Calculated properties

## KMnSe2 (space group P-1)
r2SCAN+rVV10 shifted to the HSE06 gap results
theoretical optical absorption onset relative to E_g: 0.17 eV
energy at which direct absorption first reaches 10 per micrometre: 1.31 eV
optical absorption coefficient for vertical transitions at a wavelength of 589 nm: 7.7 per μm
ideal solar cell efficiency for a 0.5 μm thick absorber with direct absorption only: 26.2 %

## Y₂RuAg₂ intermetallic (space group I4/mmm, tetragonal)
r²SCAN results
electric field gradient V_zz at Ag: -0.85 ×10²¹ V/m²
EFG asymmetry (Ag): 0.00

## C₈H₅N₅ (space group P1̄, triclinic)
r2SCAN+rVV10 results
m_e* (18° from [11̄0]): 3.9 m0
m_e* (16° from [111̄]): 5.3 m0
m_e* (5° from [111]): 41 m0

## Hf2Zn3Al (space group Pmm2)
r²SCAN results
Fermi-level density of states: 0.40 per eV per atom

## HfMn intermetallic (space group Fd3̄m, cubic)
r²SCAN results
remark: metallic, and in good metals electrons carry most of the heat
K/G: 1.32
speed of longitudinal sound waves: 4.25 km s⁻¹
sound velocity v_T (shear mode): 2.61 km s⁻¹
mean acoustic wave velocity: 2.88 km s⁻¹
Debye temperature θ_D: 330 K
minimum lattice thermal conductivity κ_min: 0.78 W/m·K

## LiBa3SbO6 (space group R-3c)
r²SCAN results
electron density-of-states effective mass: 0.48 m0
conduction band effective density of states N_c at room temperature: 8.3e+18 per cm³
energy separation to the next conduction band: 0.57 eV
hole effective mass m_p*: 2.9 m0
valence-band density-of-states effective mass: 6.0 m0
hole effective density of states (Nv) at room temperature: 3.7e+20 per cm³

## rubidium zinc plutonium fluoride RbZnPuF₆ (space group Imma, orthorhombic)
r²SCAN results
m(Pu): 4.42 μB

## ScGeTe₃ (space group P2₁/m, monoclinic)
r2SCAN+rVV10 results
scandium 3d density of states at the Fermi energy per eV per scandium atom: 0.25
germanium 4s density of states at the Fermi energy per eV per germanium atom: 0.21
germanium 4p density of states at the Fermi energy per eV per germanium atom: 0.19
tellurium 5s density of states at the Fermi energy per eV per tellurium atom: 0.009
tellurium 5p density of states at the Fermi energy per eV per tellurium atom: 0.37